1. C10H14CuN4O12 (P-1): r2SCAN+rVV10 elastic constant (C44) 7.8 GPa, elastic constant (C55) 13.3 GPa, elastic constant (C66) 19.6 GPa, elastic constant (C14) 5.5 GPa, elastic constant (C15) 11.3 GPa, elastic constant (C16) 20.1 GPa
2. Sc5TiAu4 (P4/mmm): DFT (r2SCAN) elastic constant (C11) 137 GPa, elastic constant (C12) 76.5 GPa, elastic constant (C13) 93.5 GPa, elastic constant (C33) 112 GPa, elastic constant (C44) 53.3 GPa, elastic constant (C66) 51.1 GPa
3. SrAlON (Pca21): DFT (r2SCAN) elastic constant (C44) 51.7 GPa, elastic constant (C55) 62.2 GPa, elastic constant (C66) 38.3 GPa
4. Sc5NbRu6 (Immm): DFT (r2SCAN) elastic constant (C44) 59.0 GPa, elastic constant (C55) 104 GPa, elastic constant (C66) 58.5 GPa
5. Sr7Mn4O12 (P21/c): r2SCAN+U elastic constant (C46) 2.9 GPa
6. AgSe (C2/c): DFT (r2SCAN) elastic constant (C11) 101 GPa, elastic constant (C12) 42.2 GPa, elastic constant (C13) 64.4 GPa, elastic constant (C22) 32.7 GPa, elastic constant (C23) 31.8 GPa, elastic constant (C33) 78.8 GPa
7. Cu2O (I41/amd): DFT (r2SCAN) elastic constant (C11) 331 GPa, elastic constant (C12) 101 GPa, elastic constant (C13) 66.8 GPa, elastic constant (C33) 60.2 GPa, elastic constant (C44) 5.6 GPa, elastic constant (C66) 33.6 GPa
8. ZrTa2C2 (Immm): DFT (r2SCAN) elastic constant (C11) 435 GPa, elastic constant (C12) 87.6 GPa, elastic constant (C13) 120 GPa, elastic constant (C22) 611 GPa, elastic constant (C23) 107 GPa, elastic constant (C33) 331 GPa